{"formula": "cubic Sc6B2TlSn", "sg": "No. 225", "xc": "PBEsol", "density of states N(E) averaged over approximately EF ± 0.4 eV [states/eV per atom]": 0.528, "mixing energy relative to Sc3BSn and Sc3BTl in the Pm-3m structure [meV per atom]": -5.652}
{"formula": "orthorhombic ordered Hf0.5Ti0.5Te5", "sg": "No. 38", "xc": "PBE+D3(BJ)", "density of states N(E) averaged over approximately EF ± 0.4 eV [states/eV per atom]": 0.218}
{"formula": "fcc Au", "xc": "WC", "density of states N(E) averaged over approximately EF ± 0.4 eV [states/eV per atom]": 0.268}
{"formula": "Ag3In4", "sg": "Amm2", "xc": "LDA", "density of states N(E) averaged over approximately EF ± 0.4 eV [states/eV per atom]": 0.325}
{"formula": "MoCr3O8", "sg": "Pm", "xc": "r2SCAN", "density of states N(E) averaged over approximately EF ± 0.4 eV [states/eV per atom]": 0.310, "spin polarization near EF [%]": 70.40, "maximum local spin moment [μ_B]": 2.174}
{"formula": "tetragonal CSi3", "sg": "No. 115", "xc": "r2SCAN", "density of states N(E) averaged over approximately EF ± 0.4 eV [states/eV per atom]": 0.091}
{"formula": "hexagonal RuNiAl6", "sg": "No. 187", "xc": "r2SCAN", "density of states N(E) averaged over approximately EF ± 0.4 eV [states/eV per atom]": 0.273}
{"formula": "fcc Co", "case": "neutral N interstitial, periodic cell with 27 atoms", "xc": "RPBE", "density of states N(E) averaged over approximately EF ± 0.4 eV [states/eV per atom]": 1.054, "spin polarization near EF [%]": -58.43, "total spin magnetic moment of the cell [μ_B]": 41, "maximum local spin moment [μ_B]": 1.714}
{"formula": "trigonal ordered WTaS1.5Te1.5Se", "sg": "No. 156", "xc": "vdW-DF-cx", "density of states N(E) averaged over approximately EF ± 0.4 eV [states/eV per atom]": 0.474}
{"formula": "trigonal InGa2PSb2", "sg": "No. 156", "case": "Sn on the Sb site (next to 3 Ga and 1 In), 1 out of 8", "xc": "PBE", "density of states N(E) averaged over approximately EF ± 0.4 eV [states/eV per atom]": 0.163}
{"formula": "hexagonal ordered Hf0.75Zr0.25NbN2", "sg": "No. 187", "case": "neutral Zr antisite on the Hf site, periodic cell with 32 atoms", "xc": "LDA", "density of states N(E) averaged over approximately EF ± 0.4 eV [states/eV per atom]": 0.366}
{"formula": "Ti8N5", "sg": "P-4m2", "xc": "PBEsol", "density of states N(E) averaged over approximately EF ± 0.4 eV [states/eV per atom]": 0.554}
{"formula": "C15 ZrZn2", "sg": "No. 227", "xc": "PBE", "remark": "doubtful", "density of states N(E) averaged over approximately EF ± 0.4 eV [states/eV per atom]": 0.946}
{"formula": "hexagonal WN", "sg": "No. 186", "xc": "PBEsol", "density of states N(E) averaged over approximately EF ± 0.4 eV [states/eV per atom]": 0.656}
{"formula": "AuCdSn2", "sg": "P-3m1", "case": "neutral H interstitial, 36-atom cell", "xc": "LDA", "remark": "doubtful: the k-mesh, or the interpolation on it, may be too coarse", "density of states N(E) averaged over approximately EF ± 0.4 eV [states/eV per atom]": 0.350}
{"formula": "hexagonal TaWS2Se2", "sg": "No. 187", "case": "Nb on the Ta site, 1 out of 4", "xc": "r2SCAN", "remark": "doubtful", "density of states N(E) averaged over approximately EF ± 0.4 eV [states/eV per atom]": 0.364}
{"formula": "cubic Laves phase NaAu2", "case": "Pt on the Au site, 25% Pt doping", "xc": "r2SCAN", "density of states N(E) averaged over approximately EF ± 0.4 eV [states/eV per atom]": 0.267}
{"formula": "FePt2Ni5", "sg": "P4/mmm", "xc": "WC", "density of states N(E) averaged over approximately EF ± 0.4 eV [states/eV per atom]": 1.260, "spin polarization near EF [%]": -39.44, "maximum local spin moment [μ_B]": 2.890}
{"formula": "trigonal LaAl2Ge2", "sg": "No. 164", "case": "In on the Ge site, 1 out of 12", "xc": "PBE", "density of states N(E) averaged over approximately EF ± 0.4 eV [states/eV per atom]": 0.365}
{"formula": "WIr3O8", "sg": "Cmmm", "case": "neutral H interstitial, 24-atom cell", "xc": "WC", "density of states N(E) averaged over approximately EF ± 0.4 eV [states/eV per atom]": 0.399}
{"formula": "orthorhombic CdSn5O6", "sg": "No. 25", "case": "N on the O site (site 2 of 4), 16.7% N doping", "xc": "LDA", "density of states N(E) averaged over approximately EF ± 0.4 eV [states/eV per atom]": 0.160}
{"formula": "orthorhombic TaWN2", "sg": "No. 44", "xc": "PBE", "density of states N(E) averaged over approximately EF ± 0.4 eV [states/eV per atom]": 0.373}
{"formula": "orthorhombic Ti2CoNiSi8", "sg": "No. 65", "case": "Mn on the Ti site, 1 out of 4", "xc": "r2SCAN", "density of states N(E) averaged over approximately EF ± 0.4 eV [states/eV per atom]": 0.341, "spin polarization near EF [%]": -1.12}
{"formula": "HfPtSe3Te", "sg": "P3m1", "xc": "PBE+D3(BJ)", "density of states N(E) averaged over approximately EF ± 0.4 eV [states/eV per atom]": 0.225}